unsupported 6-cation-layer ZrO2 (-111) slab cleaved from the monoclinic P21/c phase, unpassivated, 44 Å² cell containing 2 Lu_Zr and 1 oxygen vacancy, dopants in the first cation layer at the surface by r²SCAN+rVV10 (remark: not checked against measurements) → mean effective coordination number of Lu 5.3, mean bond length of Lu 2.204 Å, mean Bader charge of Lu 2.13 e, shortest distance from Lu to Lu 3.46 Å, shortest distance from Lu to O vacancy 2.20 Å, mean change in the bond vectors far from the dopants 0.00 Å